Simulation summary

Formula & Symmetry & Case & Functional & Remark & Surface energy [J/m²] \\
\hline
Fe₃Ir₅(221) surface & Cmmm, #65 & - & r2SCAN & - & 2.32 \\
WC-type NbN(303̄1) surface & - & - & r2SCAN & - & 2.93 \\
Sr₂PtGa(0001) surface & R3m, #160 & - & r2SCAN & - & 0.25 \\
Ta3Zn3N & Fd-3m & (110) surface & r2SCAN & - & 2.41 \\
Sr₃CaGe₈(213̄1) surface & R32, #155 & - & r2SCAN & - & 0.63 \\
ZrNb₂C₃(101̄2) surface & P3̄m1, #164 & - & r2SCAN & - & 1.60 \\
BaSn₃S₄(110) surface & Pm, #6 & - & r²SCAN+rVV10 & perhaps lowered by a distortion & 0.44 \\
SbTeSe3 & P21/m & (10-2) surface & r²SCAN+rVV10 & perhaps lowered by a distortion & 0.18 \\
KNaLaNbO₅(101) surface & P4/nmm, #129 & - & r2SCAN & - & 0.63 \\
LaZnPO(0001) surface & R3̄m, #166 & - & r2SCAN & - & 0.57 \\
ScO(031) surface & Pmmn, #59 & - & r2SCAN & - & 0.98 \\
SrPtZn & Pnma & (210) surface & LDA & - & 0.92 \\
Nd₂Co₃Al₉(111) surface & Cmcm, #63 & nonmagnetic calculation & r2SCAN & - & 1.71 \\
YZnAsO(101) surface & P4/nmm, #129 & - & r2SCAN & - & 0.94 \\
TmMgGa(213̄1) surface & P6̄2m, #189 & - & r2SCAN & - & 1.33 \\
HfPtSi(112) surface & Pnma, #62 & - & r2SCAN & - & 2.04 \\
Ta₄GaSi(101) surface & P4/mcc, #124 & - & r2SCAN & - & 2.73 \\
SrMg2Au4 & I4/mmm & (312) surface & r2SCAN & - & 0.87 \\
La₂Zr₂O₇(021) surface & C2/m, #12 & - & r2SCAN & - & 0.79 \\
Be₂Ge₂As₃P(001) surface & C2, #5 & - & r²SCAN+rVV10 & - & 1.14 \\
Bi₃AsTe₆(112̄0) surface & R3m, #160 & - & r²SCAN+D4 & - & 0.46 \\
AgCuAl₂Te₂Se₂(111̄) surface & C2, #5 & - & r²SCAN+rVV10 & - & 0.52 \\
La2S3 & P21/m & (10-2) surface & r2SCAN & perhaps lowered by a distortion & 0.64 \\
Cu2CdSnTe3Se & Cm & (001) surface & r2SCAN & may be polar & 0.57 \\